Calculations on a substitutional Y impurity at the Ge site in rutile GeO2 in No. 136 (charge 0, spin 1/2, about Cs symmetry, nucleus: Ge with 6 O at 1.79 to 1.93 Å, 1.93 Å from the atom with the most spin) with DD-PBE0 on HSE06 geometries (remark: the isotropic part lacks core polarization) yield an isotropic hyperfine coupling A_iso of the ⁷³Ge nucleus of 7.11 MHz and an anisotropic ⁷³Ge hyperfine coupling constant b (A∥ = a + 2b) of 0.22 MHz.
With r²SCAN-D4/SMD//B3LYP-D4, we obtain for the aqueous cleavage of the Si-O bond of SiH3-OH by water (3 further explicit waters, in pure water, associative path) (remark: this method missed its lab check) a largest free energy barrier at 25 °C measured from the reactants or any preceding minimum of 79.4 kJ/mol and a log10 k (Eyring, per bond, k in s⁻¹, 25 °C, pure water) of -1.1.
Calculations on a C atom (bonded to H, 2 C and Co; one of 5 alike) of intact adsorbed CoCp(CO)2 on clean GaAs(110) surface (adsorbate coverage of 0.74 per nm²) with HSE06 ΔSCF on r²SCAN+rVV10 geometries (remark: its lab check passed, but had no case like this; less sure, as electrons probably drifted into a level that the hole pulls down) yield a C 1s core-level binding energy (CLBE, from the surface's pre-adsorption vacuum level, aligned to one measured peak) of 290.57 eV.
Calculations on the recoil ejection of Cl from the surface of bare amorphous InGaZnO4 plus 1.7 HCl/nm² (single trajectory, Cl bonded to 1 surface Ga atom and 0.61 Å lower than the highest atom, given 5.158 eV of kinetic energy along the outward normal, 1.16 nm² supercell, T = 0 K) with r²SCAN molecular dynamics (remark: a learned potential made the glass) yield a kinetic energy of the chlorine atom's motion normal to the surface at 10.3 fs into the trajectory of 4.31 eV, a kinetic energy of the chlorine atom's motion normal to the surface at 20.8 fs into the trajectory of 3.22 eV, a kinetic energy of the chlorine atom's motion normal to the surface at 34.3 fs into the trajectory of 2.24 eV, a kinetic energy of the chlorine atom's motion normal to the surface at 50.8 fs into the trajectory of 1.50 eV, a kinetic energy of the chlorine atom's motion normal to the surface at 68.8 fs into the trajectory of 1.12 eV and a kinetic energy of the chlorine atom's motion normal to the surface at 91.3 fs into the trajectory of 0.85 eV.